compound, symmetry, system, functional, remark, result
intermetallic Ni2PdIn, P4/mmm, with the lattice vectors of Ni2AuIn, HSE06, doubtful; without LO-TO splitting, highest Γ-point phonon frequency 228 cm-1
ordered RhBiSe0.25S0.75, R3, -, PET-OMat-S+D3(BJ) (machine-learned potential), -, "Hill-averaged shear modulus GH 57.20 GPa; Hill Young's modulus EH 148.0 GPa; highest Gamma-point phonon wavenumber of the calculated cell 301.4 cm-1; E_mix (ref. RhBiSe and RhBiS, both P213) 7.150 meV atom⁻¹; VRH Poisson's ratio 0.294; longitudinal wave speed cL in a polycrystal 4.429 km/s"
silver cadmium gallium sulfide AgCd2GaS4, I-42m, -, LDA, -, electron band mass 0.10 mₑ
Sc3Y2Al2N7, R-3m, -, LAK, doubtful: it includes the strain energy of another functional's geometry, formation energy per atom -1.66 eV atom⁻¹
Co7Cu, Fm-3m, -, MACE-MPA-0 (machine-learned potential), -, formation energy per atom 0.07 eV atom⁻¹
calcium gallate (CaGa2O4), Cmcm, -, DSH, -, calculated minimum direct band gap 5.632 eV
magnesium scandium oxide Mg3Sc2O6, R3m, -, PBEsol, -, formation energy per atom -3.04 eV atom⁻¹
Pt5GaP, P4/mmm, on the lattice of Pt5SnP, HSE06, -, "near-Fermi-level density of states (DOS, window half-width ≈ 0.2 eV) 0.124 states/eV per atom"
ordered PbS0.5Se0.25Te0.25, R3m, -, MACE-MPA-0 (machine-learned potential), -, compression modulus 44 GPa
intermetallic MoPd3, R-3m, +4.5% shear deformation between [1-100] and [11-20], r²SCAN, -, "near-Fermi-level density of states (DOS, window half-width ≈ 0.2 eV) 0.950 states/eV per atom; ⟨vF⟩ 4.178 10⁵ m/s; E(ε) − E(0) 3.674 meV atom⁻¹; tangential stress 1.725 GPa"
Ba3Ga3Ge2SbO14, P321, -, SG4, -, electron band mass 0.38 mₑ
cesium copper sulfide CsCu3S2, C2/m, -, r2SCAN+rVV10, -, volume 19.2 Å³/atom
Co3Pt, Pm-3m, -, HISS, doubtful: the cell isn't fully relaxed, net magnetization 1.64 μB/atom
intermetallic ScTiCu4Al2, P4/mmm, -, LDA, -, volume 13.3 Å³/atom
ordered Mg0.25Hg0.375Zn0.375Se, P3m1, -, PET-OMAD-S+D3(BJ) (machine-learned potential), -, volume 24.8 Å³/atom
NbCu, P4/mmm, -, r²SCAN, -, formation energy per atom 0.08 eV atom⁻¹